Calculated properties

Compound, Symmetry, Case, Theory, Remark, Result
solid Os(C7H10)(C6H6) (C7H10 has SMILES CC1=CCCC=C1), -, "molecular crystal, space group P212121, 4 formula units per primitive cell, hypothetical packing copied from the Ru analogue", PBE0-D4//rev-vdW-DF2, the same calculation in rev-vdW-DF2 missed its lab check on differences between like compounds, static sublimation energy without vibrational contributions 92.8 kJ mol⁻¹; Δ_subH at 298 K (approximated by static Δ_subE − 2RT) 87.9 kJ mol⁻¹; dispersion component (D4) of the static energy of sublimation 101.9 kJ mol⁻¹
Cu(111) (clean surface), -, "MoO2Cl2 adsorbed on a full inhibitor layer of 3-hexyne (bound by hexyne → C6H9* + ½ H2; 2.7 per nm²), less one molecule per cell,, 1.48 nm² surface unit cell", transition-state theory on optB88-vdW//r2SCAN+rVV10, not checked against measurements; with estimated vibrations, "Arrhenius Ea for molecular desorption at 400 °C 1.26 eV; lg(k_des/s⁻¹), molecular desorption, T = 250 °C 5.2; lg(k_des/s⁻¹), molecular desorption, T = 400 °C 8.0; lg(k_des/s⁻¹), molecular desorption, T = 550 °C 9.7"
gaseous P(tBu)⁺, -, "doublet, rearranged, cation of: (tert-butyl)phosphorus", ωB97X-D3(BJ), -, minimum P-C distance 1.758 angstrom
amorphous phase of In-Ga-Zn-O with 2:2:1 cation stoichiometry, -, "O atom (bonded to 1 In and 2 Ga at 1.85 to 2.21 Å), quenched structure 2, no defects", LAK on r2SCAN geometries, such values missed their lab check; a learned potential made the glass, ¹⁷O quadrupole coupling constant (C_Q) 4.80 MHz
Si(111) with every top Si atom bearing a single F, -, "etch step (*Si)3Si• + Br2(g) → (*Si)3SiBr + Br(g) (the dangling bond taking Br from Br2), surface unit cell of 1.15 nm²", r2SCAN+rVV10, not checked against measurements, E_des of the gaseous product 0.25 eV
reaction cyclo[CH(SiI2)CHCHCHCH]* → cyclo[CH(SiI)CHCHCHCH]* + I* on Si-terminated Mo3Si(110), -, -, r2SCAN+rVV10//rev-vdW-DF2, the same calculation in rev-vdW-DF2 missed its lab check, Ea from the adsorbed reactant 0.32 eV
ionizing collision of an electron with a free HCOCl molecule producing ClCO + H⁺ + 2e, -, -, B2GP-PLYP-D3(BJ)//ωB97X-D3(BJ), not checked against measurements, thermochemical threshold at 0 K 17.36 eV
same-plane pair of adjacent selenium vacancies in an isolated InSe monolayer, -, -, r2SCAN+rVV10, -, stable defect charge q (EF = midgap) 0.00 e
gas-phase dissociative ionization e⁻ + tBuCl → CH3CClCH3 + CH3⁺ + 2 e⁻, -, parent molecule: tert-butyl chloride, B2GP-PLYP-D3(BJ)//ωB97X-D3(BJ), this method's mean absolute error is over its lab check's limit, thermochemical threshold at 0 K 13.35 eV
nickel monosilicide, #62, "N_{i} diffusion, parallel to [100], where diffusion is fastest, NH3 and H2 partial pressures of 1 bar each, dilute-solution approximation, ignoring compound formation", RPBE + harmonic transition-state theory on rescaled r2SCAN geometries and vibrations, "not checked against measurements; one hop wasn't confirmed by a DFT saddle, so a barrier may be higher; reaching this path from the most stable site may cost more", base-10 logarithm of the permeability in atoms per meter per second at 100 °C -23.7; base-10 logarithm of the permeability in atoms per meter per second at 400 °C -2.9; base-10 logarithm of the permeability in atoms per meter per second at 800 °C 6.9
hydroxylated wurtzite ZnO(0001) (5.6 bridging OH/nm²), -, "band of the rock of CH3 bonded to Si (mixed with the antisymmetric Si-C stretch of CH3 bonded to Si; the 3rd highest in wavenumber of 3 such; 2 modes per cell) at the reacting site after the step O-H* + SiMe3(NMe2) → O-SiMe3* + HNMe2, 1.1 nm² supercell", r2SCAN+rVV10, the slab has an unscreened polarization field; the product may have lower forms, fraction of the band's vibrational character from the assigned motion 69 %
a regular Ga-O bond near the interface of amorphous HfO2 on amorphous InGaZn4O7, -, "2.1 Å into the amorphous InGaZn4O7 from interface 1, total charge 0, reaction: Ga-O + H2 → Ga-H + H-O", DFT (r2SCAN), one path at one site in one model; not checked against measurements, initial-state energy relative to the isolated neutral site and gas-phase H2 1.09 eV; transition-state energy relative to the isolated neutral site and gas-phase H2 1.35 eV
CuAu-ordered GaAlAs2, -, "Sb_{Al} center, atomically ordered alloy", DFT (r2SCAN), -, Bader charge of the Sb atom in charge state +2 0.60 e; Bader charge of the Sb atom in charge state +1 0.60 e; Bader charge of the Sb atom in charge state 0 0.60 e
the aqueous cleavage of the Si-O bond of Si(OH)3-OGa(OH)2(H2O) (a cluster model of a silicate of Ga) by acid hydrolysis with H3O⁺, -, "3 further explicit waters, etchant at 1 mol/L, associative path", LC-ωPBE-D3(BJ)/SMD//B3LYP-D4, "this method missed its lab check; the change with temperature is unreliable; the metal has fewer neighbors than in many solids, so may react far more easily than its film; the metal may hold too few waters; forms with a further bridge, which can be much lower, were left out", log10 of the per-bond transition state theory rate in s⁻¹ at 80 °C in 1 M etchant 3.1; log10 of the per-bond transition state theory rate in s⁻¹ at 160 °C in 1 M etchant 2.7
glassy Si3N4, -, "one N2 molecule, static structure, most stable location in one simulation box, center-to-nearest-atom distance in undisturbed glass: 2.63 Å, shortest N···N contact: 2.55 Å", r2SCAN+rVV10, "a learned potential made the glass; for the intact gas, which may also react with the glass", q_Bader(molecule) -0.14 e; internuclear distance of the molecule's bond 1.111 angstrom; largest atomic displacement u_max (glass atoms only) 0.18 angstrom; deformation energy of the glass 0.17 eV
wurtzite cadmium selenide, -, Mg_{i} center, DD-RSH-CAM, -, "d_min(Mg–Se), q = +2 2.73 angstrom"
"Mo(110), with half a layer of O in threefold hollows (2×1)", -, "C atom (bonded to 2 H, C and S) of intact adsorbed EtSH, coverage 0.89 per nm²", r2SCAN+rVV10, "at best metastable, as a reacted form is lower", interatomic distance between bonded C and H atoms 1.09 angstrom; interatomic distance between bonded C atoms 1.51 angstrom; interatomic distance between bonded C and S atoms 1.83 angstrom; Δz above the uppermost heavy atom of the adsorbate-free surface 2.3 angstrom
the gas-phase dissociative electron attachment e⁻ + ClF5 → ClF4 + F⁻, -, -, ωB97M-V//ωB97X-D3(BJ), not checked against measurements, thermochemical threshold at 0 K -1.56 eV
monoclinic hafnium oxide, -, "Ta_{Hf} center, charge 0, spin 1/2, about C1 symmetry, nucleus: Ta with 7 O at 2.01 to 2.22 Å, part of the defect and with the most spin", DD-PBE0 on HSE06 geometries, "transition-metal guests' couplings missed their lab check; much of the isotropic part may be the PAW potential's error; the PAW potential made test molecules' isotropic parts too large; the orbital term is left out, and may be large; the isotropic part lacks core polarization", ¹⁸¹Ta isotropic hyperfine constant a -544 MHz
AsH3 adsorbate on a clean Cu2O(111) substrate, -, "non-dissociative adsorption, θ = 0.81 nm⁻²", RPBE-D3//r2SCAN+rVV10, "not checked against measurements; distant slab atoms move, so it may depend on the cell's size; the surface is metastable, as it has a lower form", ΔE_ads (negative means binding) -1.31 eV
Σ3 (111)[1-10] symmetric tilt grain boundary in rock-salt TiN, -, -, DFT-PBEsol, not checked against measurements, interfacial energy of the grain boundary 0.398 J/m^2
dissociation of adsorbed AlH(CH3)2 into adsorbed AlH(CH3) and CH3 on mixed Al/Sc-terminated Al3Sc(111) precovered with 16.4 aluminum atoms per nm², -, 1.16 nm² surface supercell, harmonic transition-state theory on rev-vdW-DF2, this method missed its lab check on clean surfaces' barriers; the surface itself rearranges; counts from the reactant's rearranged layer, log10 of the reactive sticking coefficient at 300 °C 0.0
one added water molecule (whole or as two hydroxyls) in amorphous In-Zn oxide (In:Zn = 1:3), -, "at a site beside a void where it rests at charge 0 as two hydroxyls, with O bonded to Zn at 1.96 Å, Zn at 2.08 Å, Zn at 2.48 Å, and O bonded to Zn at 2.07 Å, In at 2.16 Å, Zn at 2.37 Å", HISS, "a learned potential made the glass; not checked against measurements, and a related check on crystals missed; one site in one model", energy of the hydroxyl pair with respect to the undissociated molecule -0.66 eV
melt-quenched amorphous InGaZnO4 (quench rate 270 K/ps), -, "Ga atom (neighbours O at 1.83, 1.83 and 1.88 Å; nearest metal Zn at 2.83 Å; 1.61 Å from the defect) with the most spin in its sphere at an O vacancy (charge +1; the missing O was bonded to 1 In, 1 Ga and 2 Zn; nearest metals Ga at 1.6 Å, Zn at 2.1 Å, In at 2.3 Å, Zn at 2.7 Å and Ga at 3.4 Å)", DFT (r2SCAN), not checked against measurements; a learned potential made the glass; the structure isn't a minimum in HSE06; this method's Ga and In couplings were 30 to 70% too small in two measured radicals; the isotropic part lacks core polarization; this form is never the stable one in HSE06, ⁶⁹Ga isotropic hyperfine coupling constant 1669 MHz; smallest-magnitude principal component of the ⁶⁹Ga HFC tensor 1601 MHz; ⁶⁹Ga hyperfine principal value (intermediate in magnitude) 1603 MHz; largest-magnitude ⁶⁹Ga A-tensor principal component 1802 MHz